Simulation summary

The removal of one surface atom as SiCl(g) on silicon (100) surface, initially bare with p(2×2) buckled dimers, with 5.1 × 10¹⁴ Cl atoms/cm² adsorbed (simulation cell with a 1.18 nm² cross-section parallel to the surface) was studied in r2SCAN+rVV10 (remark: not checked against measurements; an upper bound), where its removal energy (at the easiest site found, with any ligands taken from the surface) equals 6.08 eV.